According to transition-state theory on r2SCAN+rVV10, the reaction O-H* + Ru(cymene)(chd) → O-Ru(cymene)(chd·H)* (Ru(cymene)(chd) = (1,3-cyclohexadiene)(p-cymene)ruthenium) at a full inhibitor layer of acetic acid (bound by AcOH + OH* → C2H3O2* + H2O; 3.4 per nm²) on a-SiO₂ with an OH site density of 4.1 sites/nm² (1.45 nm² cell, gas at 10 Pa) (remark: not checked against measurements; a spectator ligand has slipped on or left its metal; no saddle was found; one patch of a glass that a learned potential made; the product can fall back, so it assumes a further step that takes 1 s; the products lie above the transition state; the slab has a lower form; with estimated vibrations) has a log10 of the net rate per site in s⁻¹ at 150 °C, for this reaction in the absence of competing ones of -29.0, a log10 of the net rate per site in s⁻¹ at 250 °C, for this reaction in the absence of competing ones of -26.6 and a log10 of the net rate per site in s⁻¹ at 350 °C, for this reaction in the absence of competing ones of -24.9.
At the transition-state theory on r2SCAN+rVV10 level, the reaction Hf(NMe2)4 → C8H23HfN4* + H* (by C-H scission; Hf(NMe2)4 = tetrakis(dimethylamido)hafnium) at a full inhibitor layer of chlorotrimethylsilane (bound by SiMe3Cl → SiC3H9* + Cl*; 2.0 per nm²), less one molecule per cell, on bare W(110) (1.48 nm² cell, gas at 10 Pa) (remark: not checked against measurements; an unconfirmed saddle; assumes that the H is carried off; the inhibitors move aside, over an unknown barrier; with estimated vibrations) shows a log10 of the net rate per site in s⁻¹ at 150 °C, for this reaction in the absence of competing ones of 4.1, a log10 of the net rate per site in s⁻¹ at 250 °C, for this reaction in the absence of competing ones of 4.1 and a log10 of the net rate per site in s⁻¹ at 350 °C, for this reaction in the absence of competing ones of 4.0.
According to transition-state theory on r2SCAN+rVV10, the reaction O-[C2H5]* + MoCl5 → O-MoCl4* + [C2H5]Cl at a full inhibitor layer of iodoethane (bound by EtI + H* → C2H5* + HI; 4.5 per nm²) on amorphous Al2O3 with 7.2 OH per nm² (1.11 nm² cell, gas at 10 Pa) (remark: not checked against measurements; from a constrained structure, not a true saddle; one patch of a glass that a learned potential made; the slab has a lower form; with estimated vibrations) has a log10 of the net rate per site in s⁻¹ at 250 °C, for this reaction in the absence of competing ones of -19.0, a log10 of the net rate per site in s⁻¹ at 400 °C, for this reaction in the absence of competing ones of -15.3 and a log10 of the net rate per site in s⁻¹ at 550 °C, for this reaction in the absence of competing ones of -13.0.
According to transition-state theory on optB88-vdW//r2SCAN+rVV10, the reaction MoO2Cl2 → MoO2Cl* + Cl* at a full inhibitor layer of bis(dimethylamino)dimethylsilane (bound by SiMe2(NMe2)2 → SiC6H17N2* + ½ H2; 1.9 per nm²), less one molecule per cell, on clean Ru(0001) (1.57 nm² cell, gas at 10 Pa) (remark: not checked against measurements; an upper limit; with estimated vibrations) has a log10 of the net rate per site in s⁻¹ at 250 °C, for this reaction in the absence of competing ones of 4.2, a log10 of the net rate per site in s⁻¹ at 400 °C, for this reaction in the absence of competing ones of 4.2 and a log10 of the net rate per site in s⁻¹ at 550 °C, for this reaction in the absence of competing ones of 4.1.
According to transition-state theory on HSE06-D3(BJ)//r2SCAN+rVV10, the reaction [C5H7O2]* + Hf(NEtMe)4 → NEtMe* + [C5H7O2]Hf(NEtMe)3 (Hf(NEtMe)4 = tetrakis(ethylmethylamido)hafnium) at a full inhibitor layer of acetylacetone (enol) (bound by Hacac + NH2* → C5H7O2* + NH3; 3.4 per nm²), less one molecule per cell, on NH₂/NH-terminated amorphous Si₃N₄ (4.3 NH₂/nm², 4.3 NH/nm²) (1.16 nm² cell, gas at 10 Pa) (remark: not checked against measurements; crowded by its periodic images; from a constrained structure, not a true saddle; its edge-sharing tetrahedra may be unusually reactive; one patch of a glass that a learned potential made; the final products' energy is unknown; the slab has a lower form; with estimated vibrations) has a log10 of the net rate per site in s⁻¹ at 150 °C, for this reaction in the absence of competing ones of -43.6, a log10 of the net rate per site in s⁻¹ at 250 °C, for this reaction in the absence of competing ones of -36.2 and a log10 of the net rate per site in s⁻¹ at 350 °C, for this reaction in the absence of competing ones of -31.2.
At the transition-state theory on r2SCAN+rVV10 level, the reaction [C2H3O2]* + Mo(cht)(CO)3 → [C2H3O2]Mo(cht)(CO)2* + CO (Mo(cht)(CO)3 = tricarbonyl(cycloheptatriene)molybdenum) at a full inhibitor layer of acetic acid (bound by AcOH → C2H3O2* + ½ H2; 5.6 per nm²) on clean TiN(100) surface (1.78 nm² cell, gas at 10 Pa) (remark: not checked against measurements; from a constrained structure, not a true saddle; the final products' energy is unknown; with estimated vibrations) shows a log10 of the net rate per site in s⁻¹ at 150 °C, for this reaction in the absence of competing ones of -48.5, a log10 of the net rate per site in s⁻¹ at 250 °C, for this reaction in the absence of competing ones of -39.9 and a log10 of the net rate per site in s⁻¹ at 350 °C, for this reaction in the absence of competing ones of -34.0.
According to transition-state theory on HSE06-D3(BJ)//r2SCAN+rVV10, the reaction [C4H9S]* + HfCp(NMe2)3 → NMe2* + [C4H9S]Hf(C5H5)(NMe2)2 (HfCp(NMe2)3 = (cyclopentadienyl)tris(dimethylamido)hafnium) at a full inhibitor layer of butanethiol (bound by BuSH + OH* → C4H9S* + H2O; 3.3 per nm²), less one molecule per cell, on amorphous HfO2 with 6.7 OH per nm² (1.19 nm² cell, gas at 10 Pa) (remark: not checked against measurements; from a constrained structure, not a true saddle; in the adsorbed product the ligand only bridges to the surface; one patch of a glass that a learned potential made; the constraint may raise the top; the products lie above the transition state; the separated products may be too high; with estimated vibrations) has a log10 of the net rate per site in s⁻¹ at 150 °C, for this reaction in the absence of competing ones of -13.0, a log10 of the net rate per site in s⁻¹ at 250 °C, for this reaction in the absence of competing ones of -12.0 and a log10 of the net rate per site in s⁻¹ at 350 °C, for this reaction in the absence of competing ones of -9.6.